{"compound": "PdPt2Bi4", "space_group": "C2/m, no. 12", "method": "r²SCAN+rVV10", "states at Fermi level with spin-orbit coupling [per eV per atom]": 0.44}
{"compound": "Hf2Cr4Si5", "space_group": "Ibam, no. 72", "method": "DFT (r2SCAN)", "states at Fermi level with spin-orbit coupling [per eV per atom]": 0.46, "cohesive energy with spin-orbit coupling [eV/atom]": 4.95}
{"compound": "Pt4Cu2In2B", "space_group": "I4/mmm, no. 139", "method": "DFT (r2SCAN)", "states at Fermi level with spin-orbit coupling [per eV per atom]": 0.28}
{"compound": "NbW8", "space_group": "I4/mmm, no. 139", "method": "DFT (r2SCAN)", "states at Fermi level with spin-orbit coupling [per eV per atom]": 0.35, "cohesive energy with spin-orbit coupling [eV/atom]": 7.49}